Calculated properties

B2 ReTi (r2SCAN structure) was studied in PBEsol + Boltzmann transport with a constant mean free path (remark: the same calculation in r2SCAN missed its lab check), where its Hall carrier concentration nH at 295 K (from the magnitude of the mean RH) equals 4.01 ×10²² cm⁻³ and its μH/λ at 295 K (mean free path λ in nm) equals 2.48 cm2/V·s.
Within r²SCAN + Boltzmann transport with a constant mean free path, Ni13Ga9 (C2/m) (r2SCAN structure, axes b < c < a) (remark: this method missed its lab check; the bands' parts of the mean Hall coefficient nearly cancel, so unequal scattering could change even its sign) is found to have a Hall carrier concentration nH at 295 K (from the magnitude of the mean RH) of 17.1 ×10²² cm⁻³ and a μH/λ at 295 K (mean free path λ in nm) of 0.217 cm2/V·s.
Within HSE06 + Boltzmann transport with a constant mean free path, tetragonal Cu4Zr3Si6 (#139) (r2SCAN structure) (remark: the same calculation in r2SCAN missed its lab check; so anisotropic that a polycrystal's value can lie far from the mean) is found to have a Hall carrier concentration nH at 295 K (from the magnitude of the mean RH) of 1.23 ×10²² cm⁻³ and a μH/λ at 295 K (mean free path λ in nm) of 2.07 cm2/V·s.
hexagonal Sn4Zr5 (#193) (r2SCAN structure) was studied in LAK + Boltzmann transport with a constant mean free path (remark: the same calculation in r2SCAN missed its lab check; so anisotropic that a polycrystal's value can lie far from the mean), where its Hall carrier concentration nH at 295 K (from the magnitude of the mean RH) equals 1.63 ×10²² cm⁻³ and its μH/λ at 295 K (mean free path λ in nm) equals 1.63 cm2/V·s.
cubic Pb3Y (#221) (r2SCAN structure) was studied in PBEsol + Boltzmann transport with a constant mean free path (remark: the same calculation in r2SCAN missed its lab check), where its Hall carrier concentration nH at 295 K (from the magnitude of the mean RH) equals 2.36 ×10²² cm⁻³ and its μH/λ at 295 K (mean free path λ in nm) equals 2.58 cm2/V·s.
monoclinic BaSb3 (#12) (r2SCAN structure, axes c < b < a) was studied in HSE06 + Boltzmann transport with a constant mean free path (remark: the same calculation in r2SCAN missed its lab check; without dispersion, so weakly bound layers or chains may lie too far apart; its Fermi surface is small, so slight doping could change this greatly; the mean Hall coefficient's sign depends on the scattering that is assumed; so anisotropic that a polycrystal's value can lie far from the mean), where its Hall carrier concentration nH at 295 K (from the magnitude of the mean RH) equals 0.193 ×10²² cm⁻³ and its μH/λ at 295 K (mean free path λ in nm) equals 1.76 cm2/V·s.
B11 TiAu (P4/nmm) (r2SCAN structure) was studied in HSE06 + Boltzmann transport with a constant mean free path (remark: the same calculation in r2SCAN missed its lab check; so anisotropic that a polycrystal's value can lie far from the mean), where its Hall carrier concentration nH at 295 K (from the magnitude of the mean RH) equals 4.29 ×10²² cm⁻³ and its μH/λ at 295 K (mean free path λ in nm) equals 1.05 cm2/V·s.
Within HSE06 + Boltzmann transport with a constant mean free path, cubic AlScAg2 (#225) (r2SCAN structure) (remark: the same calculation in r2SCAN missed its lab check) is found to have a Hall carrier concentration nH at 295 K (from the magnitude of the mean RH) of 1.98 ×10²² cm⁻³ and a μH/λ at 295 K (mean free path λ in nm) of 2.13 cm2/V·s.
orthorhombic RhMgLa (#62) (r2SCAN structure, axes b < a < c) was studied in r²SCAN + Boltzmann transport with a constant mean free path (remark: this method missed its lab check; so anisotropic that a polycrystal's value can lie far from the mean), where its Hall carrier concentration nH at 295 K (from the magnitude of the mean RH) equals 2.16 ×10²² cm⁻³ and its μH/λ at 295 K (mean free path λ in nm) equals 1.06 cm2/V·s.
Within r²SCAN + SOC + Boltzmann transport with a constant mean free path, CaPtIn2 (Cmcm) (r2SCAN structure, axes a < c < b) (remark: the same calculation in r2SCAN missed its lab check) is found to have a Hall carrier concentration nH at 295 K (from the magnitude of the mean RH) of 22.1 ×10²² cm⁻³ and a μH/λ at 295 K (mean free path λ in nm) of 0.168 cm2/V·s.
Within HSE06 + Boltzmann transport with a constant mean free path, klockmannite CuSe (#194) (r2SCAN structure) (remark: the same calculation in r2SCAN missed its lab check; so anisotropic that a polycrystal's value can lie far from the mean) is found to have a Hall carrier concentration nH at 295 K (from the magnitude of the mean RH) of 1.08 ×10²² cm⁻³ and a μH/λ at 295 K (mean free path λ in nm) of 2.36 cm2/V·s.
B2 AlY (r2SCAN structure) was studied in r²SCAN + Boltzmann transport with a constant mean free path (remark: this method missed its lab check), where its Hall carrier concentration nH at 295 K (from the magnitude of the mean RH) equals 1.44 ×10²² cm⁻³ and its μH/λ at 295 K (mean free path λ in nm) equals 1.89 cm2/V·s.
SrHgPb (P63mc) (r2SCAN structure) was studied in PBEsol + Boltzmann transport with a constant mean free path (remark: the same calculation in r2SCAN missed its lab check), where its Hall carrier concentration nH at 295 K (from the magnitude of the mean RH) equals 0.160 ×10²² cm⁻³ and its μH/λ at 295 K (mean free path λ in nm) equals 7.35 cm2/V·s.
orthorhombic Cu4Y3Ge4 (#71) (r2SCAN structure, axes a < b < c) was studied in HSE06 + Boltzmann transport with a constant mean free path (remark: the same calculation in r2SCAN missed its lab check; so anisotropic that a polycrystal's value can lie far from the mean), where its Hall carrier concentration nH at 295 K (from the magnitude of the mean RH) equals 0.702 ×10²² cm⁻³ and its μH/λ at 295 K (mean free path λ in nm) equals 2.92 cm2/V·s.
Within PBEsol + Boltzmann transport with a constant mean free path, orthorhombic PtLu2 (#62) (r2SCAN structure, axes b < a < c) (remark: the same calculation in r2SCAN missed its lab check; so anisotropic that a polycrystal's value can lie far from the mean) is found to have a Hall carrier concentration nH at 295 K (from the magnitude of the mean RH) of 29.7 ×10²² cm⁻³ and a μH/λ at 295 K (mean free path λ in nm) of 0.0965 cm2/V·s.
Within r²SCAN + Boltzmann transport with a constant mean free path, cubic Sn7Ir3 (#229) (r2SCAN structure) (remark: this method missed its lab check) is found to have a Hall carrier concentration nH at 295 K (from the magnitude of the mean RH) of 0.0366 ×10²² cm⁻³ and a μH/λ at 295 K (mean free path λ in nm) of 11.6 cm2/V·s.
Within r²SCAN + SOC + Boltzmann transport with a constant mean free path, Cu3Au-type Cu3Pd (r2SCAN structure) (remark: the same calculation in r2SCAN missed its lab check) is found to have a Hall carrier concentration nH at 295 K (from the magnitude of the mean RH) of 8.22 ×10²² cm⁻³ and a μH/λ at 295 K (mean free path λ in nm) of 0.915 cm2/V·s.
Within r²SCAN + SOC + Boltzmann transport with a constant mean free path, hexagonal Sn3Zr5 (#193) (r2SCAN structure) (remark: the same calculation in r2SCAN missed its lab check) is found to have a Hall carrier concentration nH at 295 K (from the magnitude of the mean RH) of 2.28 ×10²² cm⁻³ and a μH/λ at 295 K (mean free path λ in nm) of 0.936 cm2/V·s.
Ta3Ga2 (P4/mbm) (r2SCAN structure) was studied in HSE06 + Boltzmann transport with a constant mean free path (remark: the same calculation in r2SCAN missed its lab check; so anisotropic that a polycrystal's value can lie far from the mean), where its Hall carrier concentration nH at 295 K (from the magnitude of the mean RH) equals 2.48 ×10²² cm⁻³ and its μH/λ at 295 K (mean free path λ in nm) equals 1.32 cm2/V·s.
Within r²SCAN + Boltzmann transport with a constant mean free path, orthorhombic Ta5B6 (#65) (r2SCAN structure, axes a < c < b) (remark: this method missed its lab check) is found to have a Hall carrier concentration nH at 295 K (from the magnitude of the mean RH) of 2.20 ×10²² cm⁻³ and a μH/λ at 295 K (mean free path λ in nm) of 2.20 cm2/V·s.
Rh3P2 (P-4m2) (r2SCAN structure) was studied in r²SCAN + Boltzmann transport with a constant mean free path (remark: this method missed its lab check; the lattice has imaginary phonons at 295 K in one or more functionals), where its Hall carrier concentration nH at 295 K (from the magnitude of the mean RH) equals 8.04 ×10²² cm⁻³ and its μH/λ at 295 K (mean free path λ in nm) equals 0.505 cm2/V·s.
Within HSE06 + Boltzmann transport with a constant mean free path, tetragonal Sn2Sc (#141) (r2SCAN structure) (remark: the same calculation in r2SCAN missed its lab check; so anisotropic that a polycrystal's value can lie far from the mean) is found to have a Hall carrier concentration nH at 295 K (from the magnitude of the mean RH) of 3.36 ×10²² cm⁻³ and a μH/λ at 295 K (mean free path λ in nm) of 1.13 cm2/V·s.
Within HSE06 + Boltzmann transport with a constant mean free path, tetragonal Ag2BaGe2 (#139) (r2SCAN structure) (remark: the same calculation in r2SCAN missed its lab check) is found to have a Hall carrier concentration nH at 295 K (from the magnitude of the mean RH) of 19.3 ×10²² cm⁻³ and a μH/λ at 295 K (mean free path λ in nm) of 0.210 cm2/V·s.
tetragonal Hf2Ge (#140) (r2SCAN structure) was studied in r²SCAN + SOC + Boltzmann transport with a constant mean free path (remark: the same calculation in r2SCAN missed its lab check; so anisotropic that a polycrystal's value can lie far from the mean), where its Hall carrier concentration nH at 295 K (from the magnitude of the mean RH) equals 1.04 ×10²² cm⁻³ and its μH/λ at 295 K (mean free path λ in nm) equals 3.11 cm2/V·s.